Y substituting for Sc (next to 2 Cu and 10 Ga) in Sc3Cu2Ga9 in C2/m (1 in 6) was studied in r2SCAN, where its energy of substitution equals -0.3 eV.

Within r²SCAN+SOC, substitutional calcium on the strontium site in SrRuIr2Ga4 in #166 (1/4 substitution) (remark: doubtful: it includes the strain energy of another functional's geometry) is found to have an energy of substitution of 0.0 eV.

Within PBEsol, substitutional niobium on the silicon site in orthorhombic platinum silicide in #62 (1/16 substitution) is found to have an energy of substitution of 1.8 eV.

Substitutional nickel on the iron site in FeRh4Si2 in #166 (1/4 substitution) was studied in PBEsol, where its energy of substitution equals 0.0 eV.

Substitutional cadmium on the gallium site (12-fold site) in LaCu4Ga6 in #187 (1/18 substitution) was studied in r2SCAN, where its energy of substitution equals 0.3 eV.

Substitutional chlorine on the selenium site (site 1 of 4) in CdZn5S2Se4 in #156 (1/12 substitution) was studied in SG4, where its energy of substitution equals 1.3 eV.

Within PET-OMat-S (machine-learned potential), Pb substituting for Mo (next to 9 Mo, 2 Ta and 3 Ti) in Ti3TaMo8 in Immm (1 in 24) is found to have an energy of substitution of 2.2 eV.

Within r²SCAN+rVV10, substitutional titanium on the indium site in InGaAl2P4 in #38 (1/4 substitution) is found to have an energy of substitution of -0.1 eV.

Within HSE06, substitutional zinc on the aluminum site in NbCo4Al in #216 (1/4 substitution) is found to have an energy of substitution of 0.7 eV.

Substitutional oxygen on the fluorine site in PdPbF6 in #148 (1/24 substitution) was studied in HSE06, where its energy of substitution equals 3.0 eV.

Within HSE06, substitutional aluminum on the zinc site (site 2 of 3) in Ba2Zn4In3Sn in #115 (1/16 substitution) is found to have an energy of substitution of -0.1 eV.

Sn substituting for Ge (site 1 of 3) in SiGe in P-6m2 (1 in 24) was studied in r2SCAN, where its energy of substitution equals 0.5 eV.

Within HSE06, substitutional iron on the iridium site (site 2 of 2) in RuIr3 in #139 (1/24 substitution) (remark: doubtful) is found to have an energy of substitution of -0.1 eV.

Within HSE06, Ga substituting for Si (next to 6 Fe, 1 Mn and 6 Si) in MnFe3Si4 in R3 (1 in 16) (remark: doubtful) is found to have an energy of substitution of 0.0 eV.

Within PBEsol, substitutional phosphorus on the sulfur site in Cu2ZnAsS4 in #121 (1/16 substitution) is found to have an energy of substitution of 0.7 eV.

Pd substituting for Ir in Cs2KIrBr6 in Fm-3m (1 in 4) was studied in r2SCAN, where its energy of substitution equals 0.3 eV.